Simulation summary

* low-density a-InGaZnO₄ (ρ = 5.24 g/cm³), O atom (bonded to 1 In, 1 Ga and 1 Zn; 3.08 Å from the defect) at an O vacancy holding one H (charge -1; as H on metal; the missing O was bonded to 1 Ga and 2 Zn; nearest metals Zn at 1.6 Å, Ga at 1.7 Å, Zn at 2.1 Å, Zn at 2.8 Å and Zn at 3.7 Å): HSE06 on r2SCAN geometries (remark: such values missed their lab check; a learned potential made the glass; it may ionize in a larger cell; metals trap two of the electrons, and in HSE06 such forms are almost never as stable as charge +1) quadrupole coupling C_Q of ¹⁷O 4.58 MHz